formula  system  functional  mean length of its Ti-N bonds to the surface (before the kick) [Å]  mean length of its Ti-O bonds to the surface (before the kick) [Å]  net atomic charge from Bader analysis of the Ti atom about to be kicked [e]  average net atomic charge (Bader) per N atom bonded to it before the recoil is applied [e]  average net atomic charge (Bader) per O atom bonded to it before the recoil is applied [e]
initially bare TiN(100), then modified (N replaced by O: 8.4 per nm²)  recoil ejection of Ti from the surface, kick along the outward normal to the Ti atom, which has 2 Ti-N and 3 Ti-O bonds to the surface and lies 0.36 Å below the highest atom, 0.71 nm² cell at 0 K  r2SCAN  2.01  2.16  1.64  -1.81  -1.44